Simulation summary

When a tetragonal Hf2Pt3Pd(110) slab (P4mm) (9.7 Å film) is calculated with HSE06, the workfunction is 4.34 eV.
We ran PET-MAD-S 1.6 (machine-learned potential) on hexagonal Y2CuAs2 (P6_3/mmc) and found that its V/N is 21.1 Å^3/atom.
When tetragonal Co5Ga4Ge (P4/mmm) is calculated with r²SCAN (remark: doubtful), the frequency of the lowest Γ-point optical mode (negative values denote imaginary frequencies) is 60.19 cm-1.
When a (100)-cut slab of ScGeO (about 7 Å thick (on the ordered crystal's own axes), with Lu for the outermost Sc) is calculated with HISS, the workfunction is 3.72 eV.
When LuScMn4C4 (F222) is calculated with HSE12s, the calculated E_g is 0.00 eV.
When orthorhombic MgHg2Te3 (Cmc2_1) is calculated with GGA-PBEsol, the calculated E_g is 0.31 eV.
We ran HSE06 on gold at the magnesium position (Au_Mg) in cubic ordered Mg0.5Zn0.5Ag (Fm-3m) (1 in 8) (remark: doubtful) and found that its ΔE_sub is 0.61 eV.
When rhombohedral NbS2 (R-3m) is calculated with LDA, the electronic density of states near the Fermi level (within about 0.2 eV) is 0.628 states/eV per atom and the average Fermi velocity is 4.246 10⁵ m/s.